| crystal | space group | system | functional | remark | result | measured |
|---|---|---|---|---|---|---|
| ordered Sc₄.₅Al₁.₅N | P3̄m1 | Fe incorporated on the Al sublattice (Fe_Al) (site 2 of 2), 1 in every 6 substituted | HSE06 | - | density of states within about 0.4 eV of the Fermi level 0.485 states/eV per atom; spin polarisation near the Fermi level 27.20 %; net spin moment of the cell 0.659 μB; largest spin moment on one atom 3.355 μB | - |
| Ti3W4 | Fmm2 | - | HSE06 | - | density of states within about 0.2 eV of the Fermi level 0.812 states/eV per atom | - |
| UOS | P4/nmm | (100) surface, 3.7 Å film | PBEsol+SOC | doubtful | work function 4.31 eV | - |
| Sn₄AgPd | P4/mmm | - | r2SCAN | doubtful | density of states within about 0.4 eV of the Fermi level 0.445 states/eV per atom | - |
| Al₂AgCo₂ | I4/mmm | - | BEEF-vdW | - | density of states within about 0.4 eV of the Fermi level 0.701 states/eV per atom; spin polarisation near the Fermi level -47.77 %; largest spin moment on one atom 1.190 μB | - |
| AgNi₂Te₃ | P3̄m1 | I incorporated on the Te sublattice (I_Te), 1 in every 18 substituted | LDA | doubtful: it includes the strain energy of another functional's geometry | substitution energy -0.25 eV | - |
| MgZn4S3Te2 | R3m | - | HSE06 | - | volume 24.1 Å³/atom | - |
| Mn₅WTi₄(110) | P4/mmm | 8.3 Å thick | MACE-MPA-0 (machine-learned potential) | - | surface energy 2.42 J/m2 | - |
| BeSiSb₂(110) | I4̄2d | 10.2 Å thick | LAK | - | ionization potential 4.90 eV | - |
| AlZnLa₃S₇ | P6₃ | Lu incorporated on the La sublattice (Lu_La), 1 in every 12 substituted | PET-MAD-S 1.6 (machine-learned potential) | - | substitution energy 1.06 eV | - |
| RhSrBaO₃(100) | C2/m | 19.6 Å thick | MACE-MPA-0 (machine-learned potential) | - | surface energy 0.51 J/m2 | - |
| Ga₃Pt₃Y | R3̄ | Gd incorporated on the Y sublattice (Gd_Y), 1 in every 4 substituted | PBEsol | - | substitution energy 0.16 eV | - |
| NiBa₂Te₄O₁₀Cl₂ | P1̄ | N incorporated on the O sublattice (N_O) (site 5 of 5), 1 in every 20 substituted | r2SCAN+rVV10 | - | substitution energy 4.21 eV | - |
| TaWCN | P-6m2 | - | HSE06 | - | calculated band gap 0.00 eV | - |
| Mn2B | I4/mcm | - | optB86b-vdW | doubtful: it includes the strain energy of another functional's geometry | formation energy -0.44 eV/atom | formation enthalpy -91.6 kJ/mol, or -0.316 eV/atom (tetragonal, 298 K) |
| SbSeCl | R3̄m | 2D slab, 5-layer-thick film | HSE06+D3 | doubtful | ionization potential 6.72 eV | - |
| MnIr2Al4 | R-3m | - | PBEsol | - | transverse speed of sound in a polycrystal 3.026 km/s; elastic Debye temperature 410.6 K | - |
| Sr2Au2Bi | Cmmm | (110) surface, 13.5 Å film | mTASK | doubtful | work function 1.62 eV | - |
| orthorhombic Pt₃Si(100) | - | 13.8 Å thick | BEEF-vdW | - | density of states within about 0.2 eV of the Fermi level 0.424 states/eV per atom | - |
| InPd₂ | C2/m | neutral B in an interstitial position (Bᵢ), 36-atom supercell | HSEsol | - | density of states within about 0.4 eV of the Fermi level 0.266 states/eV per atom | - |
| Nb₂TiN₃(112̄0) | P6̄m2 | 7.3 Å thick | HSE06 | doubtful: it includes the strain energy of another functional's geometry | surface energy 2.90 J/m2 | - |
| CuInTe2 | I-42d | Zr substituting for In, 1 in 10 | r2SCAN | - | net spin moment of the cell 1 μB; largest spin moment on one atom 0.597 μB | - |
| AlInSc₂N₄ | Pmm2 | C incorporated on the N sublattice (C_N) (site 1 of 8), 6.25% C doping | r2SCAN | doubtful: the moment doesn't fit the electron count, so bands are partly filled on this k-mesh | net spin moment of the cell 0.875 μB; largest spin moment on one atom 0.242 μB | - |
| BaSrCdPBi(100) | Cmc2₁ | 6.9 Å thick | PBEsol | - | surface energy 0.70 J/m2 | - |
| Sn₂Rh₂Sr(101) | I4/mmm | 4.1 Å thick | LDA | - | calculated band gap 0.00 eV | - |
| NbSe₂ | P6₃/mmc | Pd incorporated on the Nb sublattice (Pd_Nb) (site 2 of 2), 1 in every 16 substituted | r2SCAN+D3(BJ) | doubtful: the cells may differ in a second way, such as a distortion that only some of them made, so their differences needn't come from the stated change | substitution energy 2.22 eV | - |
| AlB2-type YSi₂ | - | Al incorporated on the Si sublattice (Al_Si), 1 in every 24 substituted | HSE06 | - | density of states within about 0.4 eV of the Fermi level 0.431 states/eV per atom | - |
| Bi₂Pt₇CaP₂ | I4/mmm | - | HSEsol | - | density of states within about 0.4 eV of the Fermi level 0.287 states/eV per atom | - |
| SrRbCl₂Br(100) | P4/mbm | 11.4 Å thick | HSE06 | - | mean distance to the nearest neighbour 2.983 Å; distance between the film's outermost nuclei 10.39 Å; shortest distance between two atoms 2.748 Å | - |
| Sr₃NaSb₂H(100) | Immm | 11.8 Å thick | PBEsol | - | work function 3.29 eV | - |
| B-V₂O₅ | - | Ir incorporated on the vanadium sublattice (Ir_V), 1 in every 8 substituted | PBEsol | - | net spin moment of the cell 2 μB; largest spin moment on one atom 0.679 μB | - |
| BaMoSbO6 | P312 | (11-20) surface, 10.8 Å film | r2SCAN | - | mean distance to the nearest neighbour 1.948 Å; distance between the film's outermost nuclei 10.58 Å; shortest distance between two atoms 1.713 Å | - |